With HSE06, we obtain for oxygen vacancy (V_O) close to the interface between amorphous HfO$_{2}$ and amorphous Al$_{2}$O$_{3}$ (a-Al$_{2}$O$_{3}$ side, 3.0 Å from interface 1, site with 3 Al nearest neighbors) (remark: one site in one model; a metastable level; not converged with the cell's size; this method missed its lab check; includes rebonding) a Franck–Condon (vertical) transition level from charge +1 to 0, above E$_{v}$ of a-HfO$_{2}$ of 5.38 eV, a relaxation energy after the vertical transition from charge +1 to 0 of 1.49 eV, a Franck–Condon (vertical) transition level from charge 0 to +1, above E$_{v}$ of a-HfO$_{2}$ of 2.11 eV, a relaxation energy after the vertical transition from charge 0 to +1 of 1.79 eV and a mass-weighted displacement ΔQ between charge states +1 and 0 of 15.4 amu^½ Å.